Task: estimate the PBEsol result for La2V2B3 (C2/m).
Answer: formation energy per atom 0.01 eV per atom